TiFeGe (P-62m, no. 189) by DFT (r2SCAN) -> ΔEf -0.50 eV/atom
LuCrO3 (Pnma, no. 62) by DFT (r2SCAN) -> ΔEf -3.18 eV/atom